{"compound": "CTe2 (carbon ditelluride)", "space_group": "P42/mnm", "system": "at 0.5 GPa", "method": "B3PW91", "calculated electronic band gap [eV]": 1.80}
{"compound": "Ag3Ni2F7", "space_group": "I4/mmm", "system": "at 16 GPa", "method": "HSE06 hybrid DFT", "calculated electronic band gap [eV]": 2.87}
{"compound": "HfTaV2O6", "space_group": "R3", "system": "at 20 GPa", "method": "HSE06 hybrid DFT", "calculated electronic band gap [eV]": 0.00}
{"compound": "Ta2WB6", "space_group": "R-3m", "system": "-2% uniaxial strain along [11-20]", "method": "MS-PBEl", "calculated electronic band gap [eV]": 0.00}